Q: What does DFT-r2SCAN give for TmTiO3Cl (space group #12)?
A: The crystallographic density Dx is 5.75 g/cm³ and the energy above the convex hull of competing phases is -16 meV atom⁻¹.

Q: What does DFT-r2SCAN give for HfTiZn3Ga2Ge (space group #47)?
A: The crystallographic density Dx is 8.50 g/cm³, the energy above the convex hull of competing phases is 39 meV atom⁻¹, the cohesive energy (E_coh) is 3.49 eV atom⁻¹ and the density of states at the Fermi level is 0.29 per eV per atom.

Q: What does DFT-r2SCAN give for MnFe2NiAl4 (space group #166)?
A: The crystallographic density Dx is 5.53 g/cm³, the energy above the convex hull of competing phases is 49 meV atom⁻¹, the cohesive energy (E_coh) is 4.29 eV atom⁻¹ and the density of states at the Fermi level is 0.48 per eV per atom.

Task: estimate the DFT-r2SCAN result for TmRhGe (space group #62).
Answer: crystallographic density Dx 10.59 g/cm³, energy above the convex hull of competing phases -33 meV atom⁻¹ and density of states at the Fermi level 0.36 per eV per atom

Q: What does DFT-r2SCAN give for Ti5Si3C (space group P63/mcm)?
A: The crystallographic density Dx is 4.50 g/cm³, the energy above the convex hull of competing phases is -9 meV atom⁻¹, the cohesive energy (E_coh) is 5.88 eV atom⁻¹ and the density of states at the Fermi level is 0.57 per eV per atom.

Q: What does DFT-r2SCAN give for Ag2HgSiS4 (space group #121)?
A: The crystallographic density Dx is 5.31 g/cm³, the energy above the convex hull of competing phases is 11 meV atom⁻¹ and the cohesive energy (E_coh) is 3.24 eV atom⁻¹.

Q: What does DFT-r2SCAN give for Ba3PtZrSe2S4 (space group #14)?
A: The crystallographic density Dx is 5.37 g/cm³, the energy above the convex hull of competing phases is 53 meV atom⁻¹ and the cohesive energy (E_coh) is 5.02 eV atom⁻¹.

Task: estimate the r2SCAN+rVV10 result for KPt3Ga4 (space group #123).
Answer: crystallographic density Dx 9.94 g/cm³, energy above the convex hull of competing phases 67 meV atom⁻¹, cohesive energy (E_coh) 4.45 eV atom⁻¹ and density of states at the Fermi level 0.47 per eV per atom

Q: What does DFT-r2SCAN give for Pr10H3(SeH)3Se12 (space group #176)?
A: The crystallographic density Dx is 6.06 g/cm³ and the energy above the convex hull of competing phases is 67 meV atom⁻¹.

Q: What does DFT-r2SCAN give for SmNiAsO (space group #129)?
A: The crystallographic density Dx is 7.70 g/cm³, the energy above the convex hull of competing phases is -28 meV atom⁻¹ and the density of states at the Fermi level is 0.35 per eV per atom.

Task: estimate the r2SCAN+rVV10 result for ordered AlSb0.5As0.5 (space group #115).
Answer: crystallographic density Dx 4.04 g/cm³, energy above the convex hull of competing phases 24 meV atom⁻¹ and cohesive energy (E_coh) 3.73 eV atom⁻¹

Task: estimate the DFT-r2SCAN result for RbTiO2 (space group #166).
Answer: crystallographic density Dx 4.99 g/cm³, energy above the convex hull of competing phases 179 meV atom⁻¹ and cohesive energy (E_coh) 5.27 eV atom⁻¹

Q: What does DFT-r2SCAN give for Mo3GaSi5 (space group #42)?
A: The crystallographic density Dx is 6.73 g/cm³, the energy above the convex hull of competing phases is 41 meV atom⁻¹, the cohesive energy (E_coh) is 5.17 eV atom⁻¹ and the density of states at the Fermi level is 0.36 per eV per atom.

Q: What does DFT-r2SCAN give for ScPd2Cd (space group #225)?
A: The crystallographic density Dx is 8.92 g/cm³, the cohesive energy (E_coh) is 4.07 eV atom⁻¹ and the density of states at the Fermi level is 0.565 per eV per atom.

Q: What does r2SCAN+rVV10 give for zinc-blende GeC (space group F-43m)?
A: The crystallographic density Dx is 5.93 g/cm³ and the cohesive energy (E_coh) is 5.55 eV atom⁻¹.

Q: What does DFT-r2SCAN give for W6Re2AuC7 (space group #187)?
A: The crystallographic density Dx is 16.46 g/cm³, the cohesive energy (E_coh) is 7.54 eV atom⁻¹ and the density of states at the Fermi level is 0.247 per eV per atom.

Q: What does DFT-r2SCAN give for Li2O (space group Pnma)?
A: The crystallographic density Dx is 2.19 g/cm³, the energy above the convex hull of competing phases is 89 meV atom⁻¹ and the cohesive energy (E_coh) is 3.89 eV atom⁻¹.
When Li2O (Fm-3m) is measured, the density is 2 g/cm³ (293 K) and the cohesive energy is 279 kcal/mol (298 K).

Task: estimate the r2SCAN+rVV10 result for KInF3 (space group #14).
Answer: crystallographic density Dx 3.94 g/cm³, energy above the convex hull of competing phases 74 meV atom⁻¹ and cohesive energy (E_coh) 3.98 eV atom⁻¹

Q: What does DFT-r2SCAN give for Li5Ru4O12 (space group #10)?
A: The crystallographic density Dx is 4.77 g/cm³, the energy above the convex hull of competing phases is 41 meV atom⁻¹ and the cohesive energy (E_coh) is 4.72 eV atom⁻¹.

Q: What does DFT-r2SCAN give for ZnTa4S8 (space group #194)?
A: The crystallographic density Dx is 7.22 g/cm³, the energy above the convex hull of competing phases is 6 meV atom⁻¹, the cohesive energy (E_coh) is 5.57 eV atom⁻¹ and the density of states at the Fermi level is 0.26 per eV per atom.

Task: estimate the DFT-r2SCAN result for Gd2CrO6 (space group #15).
Answer: crystallographic density Dx 6.43 g/cm³, energy above the convex hull of competing phases 28 meV atom⁻¹ and cohesive energy (E_coh) 6.11 eV atom⁻¹

Task: estimate the DFT-r2SCAN result for Ni5Zn3Ga2 (space group #12).
Answer: crystallographic density Dx 8.93 g/cm³, energy above the convex hull of competing phases 5 meV atom⁻¹ and density of states at the Fermi level 0.55 per eV per atom

Task: estimate the DFT-r2SCAN result for CaB3N (space group #14).
Answer: crystallographic density Dx 2.83 g/cm³, energy above the convex hull of competing phases 160 meV atom⁻¹ and cohesive energy (E_coh) 5.78 eV atom⁻¹

Q: What does DFT-r2SCAN give for K2La2Ti3O10 (space group I4/mmm)?
A: The crystallographic density Dx is 4.89 g/cm³, the energy above the convex hull of competing phases is -5 meV atom⁻¹ and the cohesive energy (E_coh) is 6.38 eV atom⁻¹.